Calculated properties

Within r2SCAN + spin-orbit coupling, AgMgInSe₃ (silver magnesium indium selenide) [Cm, no. 8] is found to have a spin splitting ΔE_VB of 0.00 meV, a spin-orbit-induced spin splitting in the conduction band of 0.00 meV and a coefficient α of the linear-in-k spin splitting in the conduction band of 0.14 eV Å.
KTP-type KO₅PSn was studied in r2SCAN + spin-orbit coupling, where its spin splitting ΔE_VB equals 0.00 meV and its spin-orbit-induced spin splitting in the conduction band equals 0.00 meV.
AsBBaS₄ [Pnma, no. 62] was studied in r2SCAN + spin-orbit coupling, where its spin splitting ΔE_VB equals 0.00 meV, its coefficient α of the SOC-induced valence-band spin splitting equals 0.00 eV Å, its spin-orbit-induced spin splitting in the conduction band equals 0.00 meV and its coefficient α of the linear-in-k spin splitting in the conduction band equals 0.00 eV Å.
Within r2SCAN + spin-orbit coupling, Sr2PtO4 [Cmce] is found to have a spin splitting ΔE_VB of 0.00 meV, a coefficient α of the SOC-induced valence-band spin splitting of 0.00 eV Å, a spin-orbit-induced spin splitting in the conduction band of 0.00 meV and a coefficient α of the linear-in-k spin splitting in the conduction band of 0.00 eV Å.
Within r2SCAN + spin-orbit coupling, PbO [Pnma] is found to have a spin splitting ΔE_VB of 0.00 meV, a coefficient α of the SOC-induced valence-band spin splitting of 0.00 eV Å, a spin-orbit-induced spin splitting in the conduction band of 0.00 meV and a coefficient α of the linear-in-k spin splitting in the conduction band of 0.00 eV Å.
C₁₄H₁₄BrFO [P1, no. 1] was studied in r2SCAN + spin-orbit coupling, where its spin splitting ΔE_VB equals 0.00 meV and its spin-orbit-induced spin splitting in the conduction band equals 0.00 meV.
Cd3O2(SO4) [P-1] was studied in r2SCAN + spin-orbit coupling, where its spin splitting ΔE_VB equals 0.00 meV, its coefficient α of the SOC-induced valence-band spin splitting equals 0.00 eV Å, its spin-orbit-induced spin splitting in the conduction band equals 0.00 meV and its coefficient α of the linear-in-k spin splitting in the conduction band equals 0.00 eV Å.
Within r2SCAN + spin-orbit coupling, Ca(HSeO3)2·H2O [P-1] is found to have a spin splitting ΔE_VB of 0.00 meV, a coefficient α of the SOC-induced valence-band spin splitting of 0.00 eV Å, a spin-orbit-induced spin splitting in the conduction band of 0.00 meV and a coefficient α of the linear-in-k spin splitting in the conduction band of 0.00 eV Å.
MgAl₆O₁₀ (magnesium aluminum oxide) [Cm, no. 8] was studied in r2SCAN + spin-orbit coupling, where its spin splitting ΔE_VB equals 0.00 meV and its spin-orbit-induced spin splitting in the conduction band equals 0.00 meV.
Within r2SCAN + spin-orbit coupling, O₃Rb₂Se [P321, no. 150] is found to have a spin splitting ΔE_VB of 0.00 meV and a spin-orbit-induced spin splitting in the conduction band of 0.00 meV.
RbBa₂Cl₅ (rubidium barium chloride) [Immm, no. 71] was studied in r2SCAN + spin-orbit coupling, where its spin splitting ΔE_VB equals 0.00 meV, its coefficient α of the SOC-induced valence-band spin splitting equals 0.00 eV Å, its spin-orbit-induced spin splitting in the conduction band equals 0.00 meV and its coefficient α of the linear-in-k spin splitting in the conduction band equals 0.00 eV Å.
Within r2SCAN + spin-orbit coupling, TlCuSc₂S₄ (thallium copper scandium sulfide) [Cmcm, no. 63] is found to have a spin splitting ΔE_VB of 0.00 meV, a coefficient α of the SOC-induced valence-band spin splitting of 0.00 eV Å, a spin-orbit-induced spin splitting in the conduction band of 0.00 meV and a coefficient α of the linear-in-k spin splitting in the conduction band of 0.00 eV Å.
Sr₂AlTaO₆ (strontium aluminum tantalate) [P4/mmm, no. 123] was studied in r2SCAN + spin-orbit coupling, where its spin splitting ΔE_VB equals 0.00 meV, its coefficient α of the SOC-induced valence-band spin splitting equals 0.00 eV Å, its spin-orbit-induced spin splitting in the conduction band equals 0.00 meV and its coefficient α of the linear-in-k spin splitting in the conduction band equals 0.00 eV Å.
Within r2SCAN + spin-orbit coupling, K5CuTeS2 [P4/mmm] is found to have a spin splitting ΔE_VB of 0.00 meV, a coefficient α of the SOC-induced valence-band spin splitting of 0.00 eV Å, a spin-orbit-induced spin splitting in the conduction band of 0.00 meV and a coefficient α of the linear-in-k spin splitting in the conduction band of 0.00 eV Å.
Within r2SCAN + spin-orbit coupling, Ag6Se2ClF [R3] is found to have a spin splitting ΔE_VB of 35 meV, a spin-orbit-induced spin splitting in the conduction band of 0.00 meV and a coefficient α of the linear-in-k spin splitting in the conduction band of 0.06 eV Å.
Within r2SCAN + spin-orbit coupling, CCl₂LuSc [P3m1, no. 156] is found to have a spin splitting ΔE_VB of 0.00 meV, a coefficient α of the SOC-induced valence-band spin splitting of 0.08 eV Å, a spin-orbit-induced spin splitting in the conduction band of 0.00 meV and a coefficient α of the linear-in-k spin splitting in the conduction band of 0.18 eV Å.
O₂ScSeY [P2₁/m, no. 11] was studied in r2SCAN + spin-orbit coupling, where its spin splitting ΔE_VB equals 0.00 meV, its coefficient α of the SOC-induced valence-band spin splitting equals 0.00 eV Å, its spin-orbit-induced spin splitting in the conduction band equals 0.00 meV and its coefficient α of the linear-in-k spin splitting in the conduction band equals 0.00 eV Å.
BaAgAsSe3 [C2/m] was studied in r2SCAN + spin-orbit coupling, where its spin splitting ΔE_VB equals 0.00 meV, its coefficient α of the SOC-induced valence-band spin splitting equals 0.00 eV Å, its spin-orbit-induced spin splitting in the conduction band equals 0.00 meV and its coefficient α of the linear-in-k spin splitting in the conduction band equals 0.00 eV Å.
BaIO₆Tl [P3̄1c, no. 163] was studied in r2SCAN + spin-orbit coupling, where its spin splitting ΔE_VB equals 0.00 meV, its coefficient α of the SOC-induced valence-band spin splitting equals 0.00 eV Å, its spin-orbit-induced spin splitting in the conduction band equals 0.00 meV and its coefficient α of the linear-in-k spin splitting in the conduction band equals 0.00 eV Å.
CdIn₄P₄Se [R3m, no. 160] was studied in r2SCAN + spin-orbit coupling, where its spin splitting ΔE_VB equals 0.00 meV and its spin-orbit-induced spin splitting in the conduction band equals 0.00 meV.
RbCeGaS₄ (rubidium cerium gallium sulfide) [P2₁/m, no. 11] was studied in r2SCAN + spin-orbit coupling, where its spin splitting ΔE_VB equals 0.00 meV, its coefficient α of the SOC-induced valence-band spin splitting equals 0.00 eV Å, its spin-orbit-induced spin splitting in the conduction band equals 0.00 meV and its coefficient α of the linear-in-k spin splitting in the conduction band equals 0.00 eV Å.
NaTlAg₂Cl₆ (sodium thallium silver chloride) [R3, no. 146] was studied in r2SCAN + spin-orbit coupling, where its spin splitting ΔE_VB equals 0.00 meV, its coefficient α of the SOC-induced valence-band spin splitting equals 0.07 eV Å and its spin-orbit-induced spin splitting in the conduction band equals 0.00 meV.
BrCl₃Ti [Pmn2₁, no. 31] was studied in r2SCAN + spin-orbit coupling, where its spin splitting ΔE_VB equals 0.00 meV, its coefficient α of the SOC-induced valence-band spin splitting equals 0.08 eV Å and its spin-orbit-induced spin splitting in the conduction band equals 0.00 meV.
Within r2SCAN + spin-orbit coupling, RbH2SeI [Pmma] is found to have a spin splitting ΔE_VB of 0.00 meV, a coefficient α of the SOC-induced valence-band spin splitting of 0.00 eV Å, a spin-orbit-induced spin splitting in the conduction band of 0.00 meV and a coefficient α of the linear-in-k spin splitting in the conduction band of 0.00 eV Å.